Simulation summary

Formula, Method, Remark, Em(Hf_Cu–V_Cu) along [1-10] [eV], Em(Hf_Cu–V_Cu) along [11-2] [eV]
grain boundary diffusion of Hf along the Σ3(111)[1-10] symmetric tilt boundary of fcc Cu, r2SCAN meta-GGA, this method missed its lab check, 0.69, 0.69